Computed values

DD-PBE0 on HSE06 geometries predicts that the S–Mg complex (S$_{\mathrm{C}}$–Mg$_{\mathrm{C}}$) in diamond (carbon) (charge +1, spin 1/2, about C3v symmetry, nucleus: S with 3 C at 1.75 Å and 1 Mg at 2.16 Å, part of the defect, 2.52 Å from the atom with the most spin) (remark: the isotropic part lacks core polarization) has an isotropic ³³S hyperfine constant of 272 MHz and a b(³³S) [A∥ = a + 2b] of 16.0 MHz.
DD-PBE0 on HSE06 geometries gives the F–S complex (F$_{\mathrm{i}}$–S$_{\mathrm{C}}$) in 4H-silicon carbide (P6$_{3}$mc) (4H polytype, charge 0, spin 1/2, on the hexagonal site of C, about Cs symmetry, nucleus: S with 4 Si at 2.16 to 2.25 Å and 1 F at 2.26 Å, part of the defect, 2.16 Å from the atom with the most spin) (remark: probably depends on the cell's size; a mean over unlike nuclei or directions; the isotropic part lacks core polarization) an isotropic ³³S hyperfine constant of 53.0 MHz and a b(³³S) [A∥ = a + 2b] of 1.93 MHz.
PBEsol on HSE06 geometries gives the S–S complex (S$_{\mathrm{P}}$–S$_{\mathrm{P}}$) in zinc-blende gallium phosphide (F$\bar{4}$3m) (charge +1, spin 1/2, about C2v symmetry, nucleus: S with 4 Ga at 2.38 to 2.53 Å, part of the defect, 2.53 Å from the atom with the most spin, mean of 2 alike) (remark: this charge is never the stable one; the isotropic part lacks core polarization) an isotropic ³³S hyperfine constant of 103 MHz and a b(³³S) [A∥ = a + 2b] of 4.94 MHz.
HSE06 gives the S–Li complex (S$_{\mathrm{N}}$–Li$_{\mathrm{Ga}}$) in alpha-gallium nitride (charge 0, spin 1/2, about Cs symmetry, nucleus: S with 3 Ga at 2.23 to 2.25 Å and 1 Li at 2.25 Å, part of the defect, 3.19 Å from the atom with the most spin) (remark: the isotropic part lacks core polarization) an isotropic ³³S hyperfine constant of 11.1 MHz and a b(³³S) [A∥ = a + 2b] of 3.48 MHz.